First-principles data

the reaction chd* → cyclo[CH2CHCHCHCHCH]* + H* on Rh(111) precovered with 1.3 hfac per nm², 1.57 nm² cell, chd: 1,3-cyclohexadiene, hfac: hexafluoroacetylacetonate by harmonic transition-state theory on rev-vdW-DF2 (remark: this method missed its lab check on clean surfaces' barriers; any barrier to entering the layer is left out; may be too fast, as any rise to the separated fragments isn't counted) => common logarithm of the reaction probability per surface collision from the gas phase at 300 °C, layer blocking not included 0.0